Task: estimate the MACE-MPA-0 (machine-learned potential) result for Ba2SrEuPd4Zn4 (No. 12).
Answer: bulk modulus B0 43 GPa

Q: What does DFT-r2SCAN give for a neutral I vacancy (site 3 of 3) in Na4LiI5 (R-3m) (30-atom cell, from the pure elements)?
A: The energy of formation is 4.01 eV.